Computed values

rhombohedral ScReZn in R3m, No. 160 / r²SCAN / rigidity modulus 53 GPa / Young's modulus 141 GPa
orthorhombic rubidium hydroxide (RbOH) in Cmc21, No. 36 / r²SCAN / rigidity modulus 13 GPa / Young's modulus 33 GPa
Lu2Ni8Be9 in R-3m / r²SCAN / rigidity modulus 76 GPa / Young's modulus 194 GPa
orthorhombic ordered NiSn0.5Ge0.5 in Pmmn, No. 59 / r²SCAN / rigidity modulus 41 GPa / Young's modulus 111 GPa
orthorhombic FeVO3 in Pna21, No. 33 / r2SCAN+U / rigidity modulus 92 GPa / Young's modulus 240 GPa
Ni10Cu3Al7 in R-3m / GGA-PBE / rigidity modulus 48.8 GPa / Young's modulus 133 GPa
CsBO2 in Cmc21 / r2SCAN+rVV10 / rigidity modulus 13 GPa / Young's modulus 36 GPa
trigonal Al2TeO6 in P-31m, No. 162 / r²SCAN / rigidity modulus 178 GPa / Young's modulus 431 GPa
orthorhombic HfFeP in Pnma, No. 62 / GGA-PBE / rigidity modulus 125.6 GPa / Young's modulus 315 GPa
Mg2Ni3O6(OH)4 in P1, no spin / r²SCAN / rigidity modulus 99 GPa / Young's modulus 245 GPa
rhombohedral ReOs3Si3As in R3, No. 146 / r2SCAN+rVV10 / rigidity modulus 75 GPa / Young's modulus 202 GPa
hexagonal Cs2KAs in P63/mmc, No. 194 / r2SCAN+rVV10 / rigidity modulus 7 GPa / Young's modulus 18 GPa
Ni5Al3Si2 in R-3m / GGA-PBE / rigidity modulus 57 GPa / Young's modulus 154 GPa
orthorhombic Ta3NiB4H in Pmmm, No. 47 / r²SCAN / rigidity modulus 170 GPa / Young's modulus 428 GPa
Ra3Ba5Pb4 in Pm / r2SCAN+rVV10 / rigidity modulus 11 GPa / Young's modulus 27 GPa
orthorhombic lithium phosphorodifluoridate (LiPO2F2) in Cmcm, No. 63 / r2SCAN+rVV10 / rigidity modulus 27 GPa / Young's modulus 67 GPa